First-principles data

We ran GGA-PBE on cubic titanium monocarbide (No. 225) (on the lattice of HfC) (remark: without LO-TO splitting) and found that its ω_max(Γ) is 299 cm⁻¹.
We ran rVV10 on half-Heusler NbCoSb (F-43m) (remark: without LO-TO splitting) and found that its ω_max(Γ) is 215 cm⁻¹.
We ran PET-OMAD-S+D3(BJ) (machine-learned potential) on tetragonal ordered Sc0.75Al0.25N (No. 123) (remark: without LO-TO splitting) and found that its ω_max(Γ) is 776 cm⁻¹.
We ran GGA-PBEsol on rhombohedral Al1 B4 N1 Sb4 (No. 160) (remark: without LO-TO splitting) and found that its ω_max(Γ) is 839 cm⁻¹.
We ran MACE-MPA-0 (machine-learned potential) on HfVO4 (Pc) (remark: without LO-TO splitting) and found that its ω_max(Γ) is 657 cm⁻¹.
We ran GGA-PBEsol on rhombohedral F1 Lu1 Te1 (No. 166) (remark: without LO-TO splitting) and found that its ω_max(Γ) is 428 cm⁻¹.
When tetragonal ordered Sn0.1Si0.9 (No. 82) is calculated with SevenNet-0 (machine-learned potential) (remark: without LO-TO splitting), the ω_max(Γ) is 415 cm⁻¹.
We ran BLYP on an isolated sheet of tantalum(IV) sulfide (+1.6% biaxial strain in its plane) (remark: without LO-TO splitting) and found that its ω_max(Γ) is 341 cm⁻¹.
We ran PBE+D3(BJ) on orthorhombic aluminum oxide chloride (No. 59) (+1% uniaxial strain along [100]) (remark: without LO-TO splitting) and found that its ω_max(Γ) is 798 cm⁻¹.
We ran rVV10 on Mo2SeTe3 (P3m1) (+2% uniaxial strain along [0001], other dimensions held) (remark: without LO-TO splitting) and found that its ω_max(Γ) is 294 cm⁻¹.
When trigonal Cr1 O9 W2 (No. 164) is calculated with PET-OMAD-S (machine-learned potential) (remark: without LO-TO splitting), the ω_max(Γ) is 1009 cm⁻¹.
When CuGaSSe (Cc) (+1.5% biaxial strain in the (001) plane, other dimensions held) is calculated with GGA-PBE (remark: without LO-TO splitting), the ω_max(Γ) is 301 cm⁻¹.